Computed values

Y2InGaO6 (space group P-6m2, #187) was studied in PBEsol, where its hole eff. mass (directional harmonic avg.) equals 1.141 m_0. Within PBE, NaO3Cl (space group P21/m, #11) (remark: doubtful) is found to have a hole eff. mass (directional harmonic avg.) of 2.880 m_0. Ge2HfN4 (space group Pm, #6) (+3% (010) biaxial strain) was studied in PBE (remark: doubtful), where its hole eff. mass (directional harmonic avg.) equals 1.109 m_0. InGa2N3 (space group P3m1, #156) (sheared by +4.5% between the [11-20] and [0001] axes) was studied in PW91, where its hole eff. mass (directional harmonic avg.) equals 0.333 m_0. Within vdW-DF-C09, Y2ScInN4 (space group R3m, #160) ((0001) in-plane biaxial strain of -4.5%, no out-of-plane cell relaxation) is found to have a hole eff. mass (directional harmonic avg.) of 0.409 m_0. ZrHfO4 (space group Pmmn, #59) (with the lattice vectors of ZrTiO4) was studied in r2SCAN (remark: doubtful), where its hole eff. mass (directional harmonic avg.) equals 1.129 m_0. BaSrOTe (space group P4/mmm) was studied in MS2 (remark: doubtful), where its hole eff. mass (directional harmonic avg.) equals 1.088 m_0. Within PBE+D3(BJ), W3MoS3Se5 (space group P3m1, #156) ((0001) in-plane biaxial strain of -3.6%, no out-of-plane cell relaxation) (remark: doubtful) is found to have a hole eff. mass (directional harmonic avg.) of 1.675 m_0. Within GLLB-SC, ZnTe (space group P3m1, #156) is found to have a hole eff. mass (directional harmonic avg.) of 0.220 m_0. As measured, ZnTe (zinc blende, F-43m) has a hole mass of 0.6 m_e (single value). InAl2As3 (space group C222, #21) was studied in LDA, where its hole eff. mass (directional harmonic avg.) equals 0.163 m_0. Within PBEsol, BaSrCa2Sn2 (space group Pmn21) (remark: doubtful: the gap is so narrow that the bands may be inverted) is found to have a hole eff. mass (directional harmonic avg.) of 0.291 m_0. A nanosheet of WSe2 was studied in WC, where its hole eff. mass (directional harmonic avg.) equals 0.420 m_0. Within PBE, HfZr2TiO8 (space group Cm, #8) (at p = 8 GPa) is found to have a hole eff. mass (directional harmonic avg.) of 2.916 m_0. BaSr2Ti3O9 (space group P-3m1) (+1% biaxial strain in the (0001) plane) was studied in mBJ, where its hole eff. mass (directional harmonic avg.) equals 1.415 m_0. A nanosheet of In2TeSe was studied in GLLB-SC, where its hole eff. mass (directional harmonic avg.) equals 0.252 m_0. Li8SeS3 (space group Pm-3m, #221) was studied in PBE, where its hole eff. mass (directional harmonic avg.) equals 0.686 m_0. Within PBEsol, ZrSiO4 (space group P21212, #18) (with the lattice vectors of GeSiO4) is found to have a hole eff. mass (directional harmonic avg.) of 1.155 m_0. SiSn (space group P3m1) (-1.5% biaxial strain in the (0001) plane) was studied in PBEsol (remark: doubtful: the gap is so narrow that the bands may be inverted), where its hole eff. mass (directional harmonic avg.) equals 0.119 m_0. BaCa7Zn4S12 (space group Pm, #6) was studied in PBEsol, where its hole eff. mass (directional harmonic avg.) equals 0.700 m_0. Within PBE+D3(BJ), In8TeSSe6 (space group R3m, #160) (-2% (0001) biaxial strain) is found to have a hole eff. mass (directional harmonic avg.) of 0.206 m_0, a strain energy per atom of 5.746 meV/atom and an avg. in-plane stress (+ = tension) of -1.595 GPa. Within PBEsol, Ba2BiTaO6 (space group Pmm2, #25) (with the lattice vectors of Pb2BiTaO6) (remark: doubtful) is found to have a hole eff. mass (directional harmonic avg.) of 1.041 m_0. InGaO3 (space group Cm) (-3.6% uniaxial strain along [010]) was studied in PBE, where its hole eff. mass (directional harmonic avg.) equals 3.760 m_0, its strain energy per atom equals 9.759 meV/atom and its uniaxial stress (tension positive) equals -7.013 GPa. Ti2Si3C5 (space group R3m, #160) was studied in LDA, where its hole eff. mass (directional harmonic avg.) equals 0.771 m_0. WMoO6 (space group Pmn21, #31) (-1% (010) biaxial strain) was studied in r²SCAN+rVV10, where its hole eff. mass (directional harmonic avg.) equals 1.726 m_0, its strain energy per atom equals 2.692 meV/atom and its avg. in-plane stress (+ = tension) equals -3.406 GPa.